| compound | symmetry | method | remark | result |
|---|---|---|---|---|
| SrGaGeH(01-11) | #156 | r2SCAN | may be polar | surface energy 0.97 J/m² |
| BaAg2In2 | Pnma | r2SCAN | - | shear modulus 16 GPa; Young's modulus 43 GPa |